DFT results

Compound & Symmetry & Method & Atomic volume [Å^3/atom] \\
\hline
Au1 Ca2 Zn3 & Cm, No. 8 & DFT (PBEsol) & 20 \\
Ga1 Mn1 Ni6 & P4/mmm, No. 123 & r2SCAN meta-GGA & 11 \\